Crystal, Symmetry, Case, Method, Remark, Result
CsRhTe2, P63/mmc, -, HSE06, -, theoretical direct band gap 1.26 eV
Ga19P7Se13, Cm, -, r2SCAN+rVV10, -, theoretical energy band gap 0.97 eV
La6Al6Sn36Sb11, P-3m1, -, r2SCAN, -, mean atomic volume 34.0 Å3/atom
cubic Bi3YO6, Ia-3, -, "r2SCAN with the gap of HSE06, with independent particles", -, k_film(193 nm) 1.64; 193 nm refractive index (RI) of the film 2.66
orthorhombic Nb2CaO4, Pbcm, -, r2SCAN with independent particles and HSE06's gap, -, spread in the absorption edge across light polarizations 0.37 eV; IPA optical dielectric constant 7.49; photovoltaic efficiency limit for an absorber thickness of 500 nm 13.2 %; optical absorption coefficient α at 589 nm 0.00 per μm
trigonal SiBCP (10-12), P3m1, -, r2SCAN, may be polar, surface energy 2.74 J/m²
orthorhombic CuNbSi (210), Pnma, -, r2SCAN, -, workfunction 4.66 eV
Na3Li3Lu4O9, Cm, -, HSE06, without LO-TO splitting, highest phonon wavenumber at q = 0 (without LO–TO splitting) 711 cm⁻¹
LuCuO3, Pnma, -, r2SCAN+U, without LO-TO splitting, highest phonon wavenumber at q = 0 (without LO–TO splitting) 575 cm⁻¹
rhombohedral TiZrSc2N4, R-3m, -, r2SCAN, -, modulus of rigidity 179 GPa; Young's modulus (Y) 430 GPa
Ag2WSe4, I-42m, -, r2SCAN+rVV10, -, crystal density 6.36 g cm⁻³; energy relative to the most stable decomposition products 89 meV atom⁻¹; E_coh 3.87 eV atom⁻¹
SrIr2As2, I4/mmm, (105) surface, r2SCAN, -, surface energy 0.66 J/m²